Computed values

When MgAt2 (space group I-42d) is calculated with PET-MAD-S 1.6 (machine-learned potential) (remark: doubtful: it relaxed to a cell whose proportions differ from the given one's by over 8%), the elastic modulus C44 is 7.31 GPa, the Poisson's ratio from the Hill-averaged bulk and shear moduli is 0.287, the longitudinal sound velocity v_l (polycrystalline) is 1.681 km/s, the speed of sound (shear waves, polycrystal) is 0.918 km/s and the elastic-constant Debye temperature T_D is 86.42 K. We ran B3PW91 on UO2Br (space group Cmcm) (+2.4% uniaxial strain along [100], other dimensions held) and found that its maximum site-projected spin moment is 1.078 μB.